With r2SCAN, we obtain for N on O's site near the interface of amorphous HfO2 on amorphous InGa3Zn2O8 (0.6 Å into the amorphous InGa3Zn2O8 from interface 1) (remark: one site in one model; the glass itself may hold the carrier; includes a wider rearrangement of the stack; an unsure charge correction; the same calculation in HSE06 missed its lab check) a trap energy ET − EV for the +5/+3 transition, with respect to the a-InGa3Zn2O8 valence band of 1.01 eV.